With vdW-DF-cx, we obtain for hexagonal WRh₃ (space group P6₃/mmc, no. 194) a calculated band-gap energy of 0.00 eV.
With HSE, we obtain for SnO (space group I4/m) a calculated band-gap energy of 1.54 eV. In experiments on SnO (P4/nmm), the band gap is 0.7 eV (indirect, approximate).
With DD-RSH-CAM, we obtain for rhombohedral F (space group R3̄m, no. 166) (at 8 GPa) a calculated band-gap energy of 11.60 eV.
With GGA-PBEsol, we obtain for tetragonal Ti₂VPtN (space group P4/mmm, no. 123) (-1% biaxial strain in the (110) plane) a calculated band-gap energy of 0.00 eV.
Calculations on triclinic Ge₄Zn₂O₄Br₃Cl (space group P1, no. 1) (at 4 GPa) with GW (G0W0@HSE06) yield a calculated band-gap energy of 3.47 eV.
With DD-RSH-CAM, we obtain for orthorhombic HfO₃ (space group Cmcm, no. 63) a calculated band-gap energy of 7.26 eV.
Calculations on CS2 (space group P42/mnm) with HSE06+D3 yield a calculated band-gap energy of 4.07 eV.
Calculations on orthorhombic CrS₂ (space group Fmm2, no. 42) with HSE06+D3(BJ) yield a calculated band-gap energy of 1.07 eV.
With DFT-LDA, we obtain for monoclinic C₁₀H₁₀O₂S₂ (space group C2/c, no. 15) (-1.5% biaxial strain in the (010) plane) a calculated band-gap energy of 3.60 eV.
Calculations on orthorhombic PbSiGe₂ (space group Amm2, no. 38) (-1.6% uniaxial strain along [100]) with HSE yield a calculated band-gap energy of 0.00 eV.
Calculations on cubic BaSrTiRuO₆ (space group F4̄3m, no. 216) with HSE yield a calculated band-gap energy of 0.00 eV.
With rev-vdW-DF2, we obtain for hexagonal GeSSe (space group P6₃mc, no. 186) a calculated band-gap energy of 0.00 eV.
With DSH, we obtain for orthorhombic CdAl₂O₄ (space group Imma, no. 74) a calculated band-gap energy of 5.39 eV.
With PBEsol+DMFT, we obtain for tetragonal VFeCoGa (space group P4₂22, no. 93) a calculated band-gap energy of 0.00 eV.
With HSE, we obtain for monoclinic Ag₂ZnSiSe₂Te₂ (space group C2, no. 5) a calculated band-gap energy of 1.22 eV.
With SOGGA, we obtain for triclinic GaSbO₄ (space group P1, no. 1) a calculated band-gap energy of 0.53 eV.
With HSE06+D3, we obtain for orthorhombic SeOH₂ (space group Pca2₁, no. 29) a calculated band-gap energy of 3.20 eV.
Calculations on orthorhombic In₃S₄ (space group Cmmm, no. 65) (-1% uniaxial strain along [010]) with r²SCAN yield a calculated band-gap energy of 0.00 eV.
Calculations on orthorhombic Ga₄Al₃N₃As₄ (space group Imm2, no. 44) (+2% biaxial strain in the (010) plane) with GGA-PBEsol yield a calculated band-gap energy of 0.00 eV.
With r²SCAN, we obtain for tetragonal NpIr₂Ge₂ (space group I4/mmm, no. 139) a calculated band-gap energy of 0.00 eV.
Calculations on Mg8SeTe7 (space group Pmm2) (+4.5% uniaxial strain along [010]) with SCAN yield a calculated band-gap energy of 2.64 eV.
Calculations on rhombohedral Hf₂Mo₃Fe (space group R3̄m, no. 166) with PBEsol+DMFT yield a calculated band-gap energy of 0.00 eV.
With GGA-PBEsol, we obtain for tetragonal Pd₄InSn₂Sb (space group I4/mmm, no. 139) (on the lattice of Au4InSn2Sb) a calculated band-gap energy of 0.00 eV.
Calculations on rhombohedral CBrN (space group R3m, no. 160) (on the lattice of CIN) with HSE06+D3 yield a calculated band-gap energy of 6.66 eV.